{"compound": "OsGaAl", "space_group": "P4/nmm", "method": "r2SCAN+rVV10, averaged at 300 K", "direction-averaged hole mass [mₑ]": 0.21}
{"compound": "rhombohedral GeTe", "method": "r2SCAN+D4, averaged at 300 K", "direction-averaged hole mass [mₑ]": 0.21, "observed": "hole mass = 0.3 m_e (2e+20 carriers per cm³, density-of-states)"}
{"compound": "orthorhombic SiS2", "method": "r2SCAN+rVV10, averaged at 300 K", "direction-averaged hole mass [mₑ]": 1.81}
{"compound": "CaSn2N2", "space_group": "P-3m1", "method": "a calculation of effective masses (r2SCAN on HSE06's structure, without spin-orbit coupling)", "direction-averaged hole mass [mₑ]": 0.56, "electron DOS mass [mₑ]": 2.77, "electron effective mass in the lightest direction [mₑ]": 0.61, "electron effective mass in the heaviest direction [mₑ]": 4.96, "splitting between the lowest and next conduction bands at the conduction band minimum [eV]": 0.26, "density of states effective mass of holes m_dh [mₑ]": 1.02}
{"compound": "Ge6HBr5", "space_group": "P3m1", "method": "r2SCAN, averaged at 300 K", "direction-averaged hole mass [mₑ]": 0.52}
{"compound": "ScTeCl", "space_group": "Cmcm", "method": "r2SCAN, averaged at 300 K", "direction-averaged hole mass [mₑ]": 0.36}
{"compound": "Ba3PbSe4", "space_group": "Pm-3m", "method": "r2SCAN+rVV10, averaged at 300 K", "direction-averaged hole mass [mₑ]": 0.40}
{"compound": "MnWN2", "space_group": "R3m", "method": "r2SCAN, averaged at 300 K", "direction-averaged hole mass [mₑ]": 0.95}
{"compound": "MnInAsSe", "space_group": "R3m", "method": "r2SCAN, averaged at 300 K", "direction-averaged hole mass [mₑ]": 0.53}
{"compound": "Ag2WS4", "space_group": "I-42m", "method": "r2SCAN, averaged at 300 K", "direction-averaged hole mass [mₑ]": 1.13}
{"compound": "PbCdI4", "space_group": "C2/m", "method": "r2SCAN+rVV10, averaged at 300 K", "direction-averaged hole mass [mₑ]": 0.94}
{"compound": "α-Hg2MoO4", "method": "r2SCAN+rVV10, averaged at 300 K", "direction-averaged hole mass [mₑ]": 0.66}
{"compound": "NaMn2SbSe", "space_group": "P4mm", "method": "r2SCAN, averaged at 300 K", "direction-averaged hole mass [mₑ]": 0.44}
{"compound": "Li2O", "space_group": "Fm-3m", "method": "a calculation of effective masses (r2SCAN on HSE06's structure, without spin-orbit coupling)", "direction-averaged hole mass [mₑ]": 2.17, "electron DOS mass [mₑ]": 1.12, "electron effective mass in the lightest direction [mₑ]": 0.52, "electron effective mass in the heaviest direction [mₑ]": 0.52, "splitting between the lowest and next conduction bands at the conduction band minimum [eV]": 5.00, "density of states effective mass of holes m_dh [mₑ]": 7.13}
{"compound": "Hg3GeSeS4", "space_group": "P1", "method": "r2SCAN, averaged at 300 K", "direction-averaged hole mass [mₑ]": 0.97}
{"compound": "double perovskite Cs2NaSbCl6", "space_group": "Fm-3m", "method": "r2SCAN, averaged at 300 K", "direction-averaged hole mass [mₑ]": 2.694}